First-principles data

At the HISS level, Sc4HfTiIn6 (I4/mmm) (remark: doubtful: the cells may be in different spin or electronic states, so their differences needn't come from the stated change) shows a density of states within about 0.4 eV of the Fermi level of 0.316 states/eV per atom.
At the BEEF-vdW level, Co6CuRuAl4 (I4mm) shows a density of states within about 0.4 eV of the Fermi level of 0.961 states/eV per atom, a spin polarisation near the Fermi level of -46.43 % and a largest spin moment on one atom of 1.374 μB.
At the BEEF-vdW level, Mg3Cd3Zn4Sn2 (I4/mmm) shows a density of states within about 0.4 eV of the Fermi level of 0.370 states/eV per atom.
At the optPBE-vdW level, Mo3WIr2Ni2 (Fmm2) shows a density of states within about 0.4 eV of the Fermi level of 0.790 states/eV per atom and an energy of mixing from Mo2IrNi and W2IrNi in the Pmmm structure of -2.000 meV/atom.
At the WC level, TiIrPt2 (P4/mmm) shows a density of states within about 0.4 eV of the Fermi level of 0.511 states/eV per atom.
According to DFT-PBEsol, Rh6CuNiAl4 (I4/mmm) has a density of states within about 0.4 eV of the Fermi level of 0.710 states/eV per atom, a spin polarisation near the Fermi level of -26.26 % and a largest spin moment on one atom of 0.909 μB.
At the DFT (r2SCAN) level, Ti4WMo3C4 (R3m) shows a density of states within about 0.4 eV of the Fermi level of 0.675 states/eV per atom.
At the r2SCAN+rVV10 level, Sc3Se2S (Cmcm) shows a density of states within about 0.4 eV of the Fermi level of 0.619 states/eV per atom.
At the DFT-PBEsol level, Ti3NbCo4Ni2Al2 (Cm) shows a density of states within about 0.4 eV of the Fermi level of 0.882 states/eV per atom, a shear modulus (Hill average) of 60.47 GPa, a Young's modulus (Hill average) of 163.5 GPa, a highest zone-centre vibration of the computed cell of 343.3 cm⁻¹, a Poisson's ratio (Hill average) of 0.352 and a longitudinal speed of sound in a polycrystal of 6.144 km/s.
According to DFT-PBEsol, BaSrBeAs2 (Cm) has a density of states within about 0.4 eV of the Fermi level of 0.137 states/eV per atom, a highest zone-centre vibration of the computed cell of 517.2 cm⁻¹ and an energy of mixing from Sr2BeAs2 and Ba2BeAs2 in the Cmc21 structure of 9.028 meV/atom.
At the DFT-PBEsol level, HfMoZrCN2 (Cmcm) shows a density of states within about 0.4 eV of the Fermi level of 0.527 states/eV per atom and a highest zone-centre vibration of the computed cell of 651.8 cm⁻¹.
At the optB88-vdW level, YZr3Al8 (R3m) shows a density of states within about 0.4 eV of the Fermi level of 0.419 states/eV per atom.